formula; symmetry; method; remark; total magnetic moment per atom [μ_B/atom]; expt.
Ti7MnCa32N32; P1; r2SCANh; the magnetic order is undecided; 0.04; -
Sn2GaPtBa; I4mm; r2SCAN+rVV10; -; 0.00; -
Mn2CaSb2; P-3m1; r2SCAN+rVV10; -; 0.00; -
TiFeLiO4; Imma; r2SCANh; -; 0.00; TiFeLiO4 (spinel, Fd-3m): saturation moment per atom = 0.02 μB (quenched from 1000 °C)
antiperovskite BiCa3N; -; r2SCAN+rVV10; -; 0.00; -
La3Au9In2; Immm; r2SCAN; -; 0.00; -
Nb5N6; P63/mcm; r2SCAN; -; 0.00; -
YCoGa; Pnma; r2SCAN; -; 0.00; -
Mg3Te2Se; Cc; r2SCAN; -; 0.00; -
CoMoC2O4N2H8; P21/c; r2SCAN; the magnetic order is undecided; 0.17; -
Zr8Al4InFe3Ca12Si4O48; C2; r2SCAN+U; the magnetic order is undecided; 0.06; -
Ti3Ba4O10; Fmm2; r2SCAN; -; 0.00; -
rhombohedral AlBiO3; R3c; r2SCAN+rVV10; -; 0.00; -
MnCoLiO4; Imma; r2SCAN; -; 0.00; -
In9Rh4Y11; Cmmm; r2SCAN; -; 0.00; -
Co4CaCsP4; P4/mmm; PBEsol; -; 0.00; -
CsRh2As2; I4/mmm; r2SCAN; -; 0.00; -
RuMoP; Pnma; r2SCAN+rVV10; -; 0.00; -
Y3C2; P-3m1; vdW-DF3-opt2; -; 0.00; -
In2SbTe3; Immm; r2SCAN+rVV10; -; 0.00; -
CdPt2Sb; Fm-3m; r2SCAN+rVV10; -; 0.00; -
Nb2HfUC4; P2/m; r2SCAN; -; 0.00; -
Rh2Ge; Fm-3m; r2SCAN; -; 0.00; -
Ni3TeO6-type WFeMn2O6; -; r2SCAN; -; 0.40; -
GaCrB2O6; R-3; r2SCAN; -; 0.30; -
Dy2GaSi; P21/m; r2SCAN; "4f moments left out; the magnetic order is undecided"; 0.12; -
CrGeS3; R-3; r2SCAN+rVV10; -; 0.00; -
Ca3Se2Cl2; R-3m; r2SCAN+rVV10; -; 0.00; -
PtBaSi2; Pmmn; revTPSS; -; 0.00; -
Y3Sr2Ba4Sb3O18; P1; r2SCAN; -; 0.00; -
NiNb2As; P21/m; r2SCAN; -; 0.00; -
W2DyLiO8; P2/c; r2SCAN; 4f moments left out; 0.00; -